Calculated properties

Zr5In [Cmmm] | LDA (remark: doubtful: it includes the strain energy of another functional's geometry) | formation enthalpy -0.16 eV atom⁻¹
Ta3Al2 [P4/mbm] | optB88-vdW (remark: doubtful: it includes the strain energy of another functional's geometry) | formation enthalpy -0.20 eV atom⁻¹
Ti2Ni3 [C2/m] | LDA (remark: doubtful: it includes the strain energy of another functional's geometry) | formation enthalpy -0.39 eV atom⁻¹
SrMgIn2 [Fm-3m] | SevenNet-0 (machine-learned potential) | formation enthalpy -0.28 eV atom⁻¹
Zn5S2Se2Te [Imm2] | PBEsol | formation enthalpy -0.65 eV atom⁻¹
Nb2TaVC4 [R-3m] | r2SCAN+SOC | formation enthalpy -0.65 eV atom⁻¹
BePbCd2S4 [I-42m] | PBEsol | formation enthalpy -0.63 eV atom⁻¹
CuZn2Al [Pmmn] | r2SCAN+rVV10 | formation enthalpy -0.06 eV atom⁻¹
SrIn2O4 [C2] | LDA (remark: doubtful: it includes the strain energy of another functional's geometry) | formation enthalpy -2.14 eV atom⁻¹
CsCO3 [R-3c] | SevenNet-l3i5 (machine-learned potential) | formation enthalpy -1.48 eV atom⁻¹
RuPt3 [Pmmm] | rSCAN (remark: doubtful: it includes the strain energy of another functional's geometry) | formation enthalpy 0.02 eV atom⁻¹
InGaB3P5 [Cm] | MACE-MPA-0 (machine-learned potential) | formation enthalpy -0.08 eV atom⁻¹
HfPtGa [P63/mmc] | r2SCAN | formation enthalpy -0.93 eV atom⁻¹
Ba2SnO4 [Pbam] | MACE-MPA-0 (machine-learned potential) | formation enthalpy -2.35 eV atom⁻¹
Ni5Au [P4/mmm] | PBEsol | formation enthalpy 0.09 eV atom⁻¹
V4NbC4 [I4/m] | SG4 | formation enthalpy -0.58 eV atom⁻¹
Ga3BP3Sb [Amm2] | HSE06 | formation enthalpy -0.28 eV atom⁻¹
cubic GaSb | PET-OMAD-S (machine-learned potential) | formation enthalpy -0.13 eV atom⁻¹ [expt.: formation enthalpy -41.86 kJ/mol (298 K)]
NiZnGaAl [F-43m] | r2SCAN | formation enthalpy -0.06 eV atom⁻¹
MgBe4CdTe6 [P3] | PBEsol | formation enthalpy -0.38 eV atom⁻¹
Ba2SrCa [F-43m] | AM05+SOC | formation enthalpy 0.02 eV atom⁻¹
PdCd [Pnma] | HSE06 | formation enthalpy -0.50 eV atom⁻¹
MgZn2Se3 [Cmc21] | r2SCAN | formation enthalpy -1.04 eV atom⁻¹
Mo2BSi [P63/mmc] | rev-vdW-DF2 (remark: doubtful: it includes the strain energy of another functional's geometry) | formation enthalpy -0.32 eV atom⁻¹